{"formula": "cubic AuAl2", "sg": "Fm-3m, cubic", "case": "Ni solute, rich limits from the elemental reference phases or the onset of spontaneous vacancy formation, neglecting secondary compound phases", "xc": "RPBE on r2SCAN geometries", "remark": "the same calculation in r2SCAN missed its lab check; this route is in doubt", "Q (V_Al mechanism, equilibrium, Au-rich, from the most stable site) [eV]": 1.93, "activation energy for Al-vacancy-mediated diffusion at equilibrium under Al-rich conditions, referenced to the most stable site [eV]": 4.44}
{"formula": "monoclinic HfO2(010) film contacted on both sides by Mo(110)", "case": "O atom (bonded to 2 Hf at 2.08 to 2.10 Å and 2 Mo at 2.15 to 2.23 Å; 2.9 Å from the defect's centre; 1.8 Å into the monoclinic HfO2(010) from the electrode's outer plane) at N on O's site (1.4 Å outside the electrode's outer plane) in a stack", "xc": "r2SCAN ΔSCF", "remark": "atoms' shifts narrowly missed their lab check; one small model of the interface; the oxide's binding energies are probably too high", "O 1s core-electron binding energy (CEBE) from the Fermi level, with one-line calibration to experiment [eV]": 530.86}
{"formula": "cleavage of the Ga–O bond in the Ga(OH)2(H2O)–OZn(OH)(H2O)2 cluster (a model of In, Ga, Zn or Sn oxide, e.g. IGZO or ITO) by aqueous HCl", "case": "extra explicit H2O: 3, etchant: 1 mol/L, preassociated, pathway: metal binds incoming ligand first", "xc": "ωB97M-V/SMD//B3LYP-D4", "remark": "this method missed its lab check; includes the metal's uptake of water; the metal may hold too few waters; forms with a further bridge, which can be much lower, were left out", "ΔE_el(separated reactants → product complex) [kJ mol⁻¹]": -107.9}
{"formula": "aqueous conversion of [Zn(C7H4O3)(H2O)4] (octahedral, singlet, ligand bound by 1 carboxyl O and 1 phenolic O) to [Zn(C7H5O3)(OH)(H2O)3] (trigonal bipyramidal, singlet, ligand bound by 1 carboxyl O, protonated at phenolic O)", "case": "balanced by liquid water; ligand, in any protonation state: salicylate", "xc": "r2SCAN-D4/SMD//B3LYP-D4 with no outer waters", "remark": "not checked against measurements", "ΔG° at 25 °C [kJ mol⁻¹]": 7.6}